Simulation summary

formula	symmetry	case	functional	result
YInN	P3m1	4 + 4 superlattice	DFT-r2SCAN	electronic density of states near the Fermi level (within about 0.4 eV) 0.476 states/eV per atom
CoNbTaTi	F-43m, No. 216	-	DFT-HSE06	E_form 0.11 eV per atom
CuMoNbTi	Pmmm, No. 47	SL with (m, n) = (1, 1)	DFT-r2SCAN	average distance between Nb and its 14 nearest neighbours 2.924 Å
AlPd2	I4/mcm, No. 140	-	HSE12s	volume per atom 14.7 Å³ per atom